Computed values

At the DFT (r2SCAN) level, orthorhombic NbIrSi (space group Pnma, orthorhombic) shows a density of 11.72 g/cm3, an energy relative to competing phases of -209 meV atom⁻¹, a crystal binding energy relative to isolated atoms of 7.01 eV per atom and a DOS at the Fermi level of 0.19 per eV per atom.

At the DFT-PBE level, cubic IrSbTe (space group P2<sub>1</sub>3, cubic) shows a density of 10.76 g/cm3, an energy relative to competing phases of -73 meV atom⁻¹ and a crystal binding energy relative to isolated atoms of 4.54 eV per atom. In the lab, it shows a density of 11.2 g/cm³ (pyrite type, 298 K, ordered, X-ray density).

At the r2SCAN+rVV10 level, cubic Cs<sub>2</sub>Pb<sub>2</sub>S<sub>3</sub> (space group I2<sub>1</sub>3, cubic) shows a density of 4.52 g/cm3, an energy relative to competing phases of 45 meV atom⁻¹ and a crystal binding energy relative to isolated atoms of 3.35 eV per atom.

According to DFT (r2SCAN), orthorhombic RbBiHf<sub>2</sub>O<sub>6</sub> (space group Pmc2<sub>1</sub>, orthorhombic) has a density of 8.59 g/cm3, an energy relative to competing phases of -3 meV atom⁻¹ and a crystal binding energy relative to isolated atoms of 6.15 eV per atom.

At the DFT-PBE level, ReNi4Ir3 (space group P-4m2) shows a density of 16.29 g/cm3, an energy relative to competing phases of -15 meV atom⁻¹, a crystal binding energy relative to isolated atoms of 6.19 eV per atom and a DOS at the Fermi level of 0.89 per eV per atom.

According to DFT-PBE, ErScIr4Si4 (space group P4mm) has a density of 11.09 g/cm3, an energy relative to competing phases of 24 meV atom⁻¹ and a DOS at the Fermi level of 0.46 per eV per atom.

At the DFT (r2SCAN) level, K2CuP (space group Cmcm) shows a density of 2.76 g/cm3, an energy relative to competing phases of -28 meV atom⁻¹ and a crystal binding energy relative to isolated atoms of 2.68 eV per atom.

At the DFT (r2SCAN) level, wurtzite MnTe shows a density of 4.81 g/cm3, an energy relative to competing phases of 25 meV atom⁻¹ and a crystal binding energy relative to isolated atoms of 3.33 eV per atom. Experiment gives MnTe (P63/mmc) a cohesive energy of 585 kJ/mol (heats of formation). Experiment gives MnTe (hexagonal, P63/mmc) a density of 6 g/cm³ (298 K).